Sr₃Ga₂As₄ (C2/c), (100) in-plane biaxial strain of +1.6% by HSE06 → lattice constant a 13.42 Å, lattice constant b 10.69 Å, lattice constant c 6.938 Å, density 4.683 g/cm³, mean distance to the nearest neighbour 2.697 Å, shortest distance from Ga to its first shell of neighbours 2.485 Å; vs lab value: unstrained Sr3Ga2As4 (C2/c): density = 4.847 g/cm³ (single crystal, 200 K, calculated from X-ray cell)
Si₄Ge₇C₅ (Pm) by PET-OMat-S (machine-learned potential) → volume 16 Å³ per atom